90° (011) domain wall with head-to-tail polarization in ferroelectric Pca2_1 Hf0.5Zr0.5O2, a twin that exchanges b and c, by the operation (a,c,b), cations ordered in planes that alternate along a | DFT (PBEsol) (remark: not checked against measurements) | domain wall energy per unit area: 268.1 mJ/m² | domain-wall migration barrier for a one-step shift of the whole wall, with O staying in its cation tetrahedron: 15.3 mJ/m² | polarisation jump ΔP across the wall, oxygen not leaving its cation tetrahedron: 77.2 μC/cm²
180° domain wall of (010) orientation in Hf0.806Ti0.194O2 in its polar orthorhombic Pca2_1 structure, with the tetragonal pattern kept and the polar layers in register, one random arrangement of 216 sites | LDA on r2SCAN+rVV10 geometries (remark: not checked against measurements) | domain wall energy per unit area: 284 mJ/m²
the 180° domain wall on (010) in polar orthorhombic (Pca21) Hf0.750Ti0.250O2, with the tetragonal pattern reversed and the polar layers in register, which is locally Pbca, one random arrangement of 168 sites | r2SCAN on r2SCAN+rVV10 geometries (remark: not checked against measurements) | domain wall energy per unit area: 10 mJ/m²
the 180° domain wall on (11-20) in wurtzite Al0.667Lu0.333N, the armchair inversion boundary, one random arrangement of 240 sites | r2SCAN on r2SCAN+rVV10 geometries (remark: not checked against measurements) | domain wall energy per unit area: 226 mJ/m² | average barrier to domain-wall displacement by one step with the wall constrained to stay planar: 168 mJ/m²